Calculated properties

When MoSr2O5 (space group C2/m) is calculated with DFT (r2SCAN), the maximum polar-mode LO frequency ω_LO is 933 cm^-1. We ran r2SCAN and r2SCAN+rVV10 on defect chalcopyrite Ga2ZnTe4 (space group I-4) and found that its maximum polar-mode LO frequency ω_LO is 226 cm^-1. We ran DFT (r2SCAN) on CuAlSnS4 (space group Imma) and found that its maximum polar-mode LO frequency ω_LO is 419 cm^-1. When Ti2ZrPb3O9 (space group Pmm2) is calculated with DFT (r2SCAN), the maximum polar-mode LO frequency ω_LO is 822 cm^-1. When Mg2Pt3O8 (space group R-3m) is calculated with DFT (r2SCAN), the maximum polar-mode LO frequency ω_LO is 675 cm^-1. When MnMg5Se6 (space group C2/m) is calculated with r2SCAN and PBEsol+U, the maximum polar-mode LO frequency ω_LO is 320 cm^-1. We ran DFT (r2SCAN) on Ta2Mg2O7 (space group P-1) and found that its maximum polar-mode LO frequency ω_LO is 950 cm^-1. We ran DFT (r2SCAN) on Ba2In2O5 (space group C2/m) and found that its maximum polar-mode LO frequency ω_LO is 633 cm^-1. We ran DFT (r2SCAN) on V2Mg3O8 (space group R-3m) and found that its maximum polar-mode LO frequency ω_LO is 950 cm^-1. When YGeF7 (space group P21/c) is calculated with DFT (r2SCAN), the maximum polar-mode LO frequency ω_LO is 696 cm^-1. When BiMgO5As (space group P-1) is calculated with DFT (r2SCAN), the maximum polar-mode LO frequency ω_LO is 899 cm^-1. When LiSbF6 (space group R-3) is calculated with DFT (r2SCAN), the maximum polar-mode LO frequency ω_LO is 700 cm^-1.